First-principles data

1. InSnBi in P3m1, neutral Bi monovacancy, supercell size: 27 atoms, reference: pure elements: HSE (remark: doubtful: it includes the strain energy of another functional's geometry) energy of formation -0.23 eV
2. NbPdGe in P-62m, neutral Nb-on-Ge antisite (next to 3 Nb and 6 Pd), supercell size: 27 atoms, reference: pure elements: r²SCAN energy of formation 2.31 eV
3. Sc4Rh2CuZn in R-3m, neutral Zn vacancy, 32-atom cell, from the pure elements: SevenNet-l3i5 (machine-learned potential) energy of formation 0.69 eV
4. Cd2HgZnSe4 in Amm2, neutral Hg monovacancy, supercell size: 32 atoms, reference: pure elements: MACE-MPA-0+D3(BJ) (machine-learned potential) energy of formation 1.09 eV
5. Mg4LaCu in P-62m, neutral Mg monovacancy (next to 2 Cu, 2 La and 8 Mg), supercell size: 54 atoms, reference: pure elements: HSE (remark: doubtful: it includes the strain energy of another functional's geometry) energy of formation 1.22 eV
6. LaTiSb2 in P4/nmm, neutral La monovacancy, supercell size: 32 atoms, reference: pure elements: r²SCAN (remark: doubtful) energy of formation 3.95 eV
7. Hf2V3Rh in R-3m, neutral vanadium-on-Hf antisite, supercell size: 24 atoms, reference: pure elements: optB88-vdW (remark: doubtful: it includes the strain energy of another functional's geometry) energy of formation 1.06 eV
8. ordered Sn0.4375Si0.0625Ge0.5 in P1, neutral Si-on-Ge antisite (site 1 of 8), supercell size: 32 atoms, reference: pure elements: GGA-PBEsol energy of formation 0.21 eV
9. HfZrIr4Zn2 in P4/mmm, neutral Zr monovacancy, supercell size: 32 atoms, reference: pure elements: GGA-PBEsol energy of formation 5.06 eV
10. Ga6P3As2Sb in Pm, neutral As monovacancy (site 2 of 2), supercell size: 24 atoms, reference: pure elements: GGA-PBEsol energy of formation 2.85 eV
11. Ta4Mo3Ir in Pmmm, neutral Ta monovacancy (next to 8 Mo), supercell size: 32 atoms, reference: pure elements: PET-OMat-S (machine-learned potential) energy of formation 4.85 eV
12. CoPt4Ni3 in C2/m, neutral Ni-on-Pt antisite (next to 6 Ni and 6 Pt), supercell size: 24 atoms, reference: pure elements: r²SCAN energy of formation 0.29 eV
13. Y6As3TeS2 in C2/m, neutral Y monovacancy (next to 3 As, 1 S and 2 Te), supercell size: 36 atoms, reference: pure elements: GGA-PBEsol (remark: doubtful: it relaxed to a cell whose proportions differ from the given one's by over 8%) energy of formation 2.63 eV
14. C3Se2Cl4 in P21/m, neutral Cl-on-Se antisite, supercell size: 36 atoms, reference: pure elements: MACE-MPA-0+D3(BJ) (machine-learned potential) (remark: doubtful: it relaxed to a cell whose proportions differ from the given one's by over 8%) energy of formation -0.14 eV
15. Pb4CdSTe4 in P-1, neutral interstitial Cd, supercell size: 30 atoms, reference: pure elements: LDA (remark: doubtful: it includes the strain energy of another functional's geometry) energy of formation 1.33 eV
16. TiTaMo2Al8 in Imm2, neutral Al monovacancy (next to 6 Al, 3 Mo, 1 Ta and 2 Ti), supercell size: 36 atoms, reference: pure elements: BLYP (remark: doubtful: it includes the strain energy of another functional's geometry) energy of formation 1.04 eV
17. Ba2Rh in P42/mnm, neutral interstitial O atom, 24-atom supercell, Ba-rich conditions: SevenNet-0 (machine-learned potential) energy of formation -3.90 eV
18. MgInCl3 in Pm-3m, neutral Cl-on-In antisite, supercell size: 40 atoms, reference: pure elements: GGA-PBEsol (remark: doubtful: the cell's symmetry or starting geometry may have kept it from a lower structure) energy of formation 3.19 eV
19. Sr3Si5 in P31m, neutral Si monovacancy (3-fold site), 48-atom supercell, Si-rich conditions: HSE (remark: doubtful: it includes the strain energy of another functional's geometry) energy of formation 2.04 eV
20. CoGeTe in Pbca, neutral Ge monovacancy, supercell size: 24 atoms, reference: pure elements: optPBE-vdW (remark: doubtful: it includes the strain energy of another functional's geometry) energy of formation 2.21 eV
21. Mg14CrGa in P-6m2, neutral Mg monovacancy (next to 12 Mg), supercell size: 32 atoms, reference: pure elements: MACE-MPA-0 (machine-learned potential) energy of formation 0.71 eV
22. InGa7Te2Se6 in P3m1, neutral interstitial H atom, supercell size: 48 atoms, reference: pure elements: SCAN+rVV10 (remark: doubtful: it includes the strain energy of another functional's geometry) energy of formation 1.78 eV
23. SrBe2P2 in I4/mmm, neutral P-on-Be antisite, supercell size: 25 atoms, reference: pure elements: WC (remark: doubtful: it includes the strain energy of another functional's geometry) energy of formation 3.19 eV
24. Ca2CdSbBi in Cmc21, neutral Sb-on-Cd antisite, supercell size: 30 atoms, reference: pure elements: r²SCAN energy of formation 1.79 eV
25. TaNb5Ir2 in P-4m2, neutral Ir-on-Ta antisite, 32-atom cell, from the pure elements: PET-MAD-S 1.6 (machine-learned potential) energy of formation -0.48 eV
26. MgTi2Rh3 in P4/mmm, neutral Mg monovacancy, supercell size: 24 atoms, reference: pure elements: GGA-PBEsol energy of formation 2.33 eV
27. Hf2Sn2S7Se in P3m1, neutral Hf monovacancy (site 1 of 2), supercell size: 36 atoms, reference: pure elements: LDA (remark: doubtful: it includes the strain energy of another functional's geometry) energy of formation 7.14 eV
28. MoPtPdNi in P4mm, neutral Pt-on-Ni antisite, supercell size: 32 atoms, reference: pure elements: PET-OMat-S (machine-learned potential) energy of formation -0.43 eV
29. Sn2Ge3SeTe4 in Cm, neutral Te-on-Ge antisite (site 2 of 3), 30-atom cell, from the pure elements: PET-OMat-S (machine-learned potential) (remark: doubtful: it includes the strain energy of another functional's geometry) energy of formation 1.07 eV
30. GaNbO4 in I41md, neutral Nb-on-Ga antisite, supercell size: 36 atoms, reference: pure elements: optB86b-vdW (remark: doubtful: it includes the strain energy of another functional's geometry) energy of formation -1.52 eV
31. SnGeSSe3 in P3m1, neutral Se monovacancy (site 1 of 6), supercell size: 36 atoms, reference: pure elements: r²SCAN+D3(BJ) energy of formation 1.57 eV
32. RhCo2Al3 in P4/mmm, neutral Co-on-Rh antisite, supercell size: 24 atoms, reference: pure elements: r²SCAN (remark: doubtful) energy of formation 1.17 eV